a freestanding rutile-type TiO<sub>2</sub> (P42/mnm) nanosheet with (110) faces and a thickness of 6 cation layers (1 La (on Ti) + 1 H (interstitial) per 38 Å² 2×1 cell, clean faces, dopants in the first cation layer) was studied in LDA on r²SCAN+rVV10 geometries (remark: not checked against measurements), where its solution energy (taking up hexagonal La2O3 and H2O and giving off rutile TiO2) equals -0.554 eV per La and its change in E<sub>vac</sub>(dopant side) − E<sub>vac</sub>(far side) due to doping equals -2.62 eV.
a free-standing (111) slab of monoclinic (P21/c) ZrO<sub>2</sub> with 6 cation layers (unpassivated, 49 Å² surface cell containing 2 La_Zr and 1 oxygen vacancy, dopants mid-slab) was studied in PBEsol on r²SCAN+rVV10 geometries (remark: not checked against measurements), where its solution energy (hexagonal La<sub>2</sub>O<sub>3</sub> consumed, monoclinic ZrO<sub>2</sub> formed) equals 0.735 eV per La and its magnitude of the dopant-induced change in the vacuum potential step across the slab equals 0.41 eV.